With DFT-PBEsol, we obtain for AuCs5P2 in R-3m a heat of formation of -0.35 eV atom⁻¹. Calculations on TlCdCsCl6 in P312 with DFT-HSE06 yield a heat of formation of -1.27 eV atom⁻¹. With DFT-PBEsol, we obtain for PdRh2Mg6 in P-3m1 a heat of formation of -0.39 eV atom⁻¹. With DFT-r2SCAN, we obtain for Ga2InSc4N7 in I4mm a heat of formation of -1.26 eV atom⁻¹. With DFT-PBEsol, we obtain for Ir2Zr12TeSe3 in P-6 a heat of formation of -0.84 eV atom⁻¹. With vdW-DF-C09, we obtain for InMoO4 in Cmmm (remark: doubtful: it includes the strain energy of another functional's geometry) a heat of formation of -1.93 eV atom⁻¹. Calculations on rhombohedral BiAlO3 in R3c with DFT-r2SCAN (remark: doubtful: it includes the strain energy of another functional's geometry) yield a heat of formation of -2.34 eV atom⁻¹. Calculations on VOF3 in Cmc2_1 with mBEEF (remark: doubtful: it includes the strain energy of another functional's geometry) yield a heat of formation of -2.79 eV atom⁻¹. With rVV10, we obtain for In2S2Se in R-3m a heat of formation of -0.57 eV atom⁻¹. Calculations on Rb2TeCl2Br4 in I4/m with rev-vdW-DF2 (remark: doubtful: it includes the strain energy of another functional's geometry) yield a heat of formation of -1.37 eV atom⁻¹. With DFT-PBEsol, we obtain for In3Rh2Ir in Cmmm a heat of formation of -0.31 eV atom⁻¹. With DFT-r2SCAN, we obtain for VAu2BaSe4 in I222 a heat of formation of -0.90 eV atom⁻¹.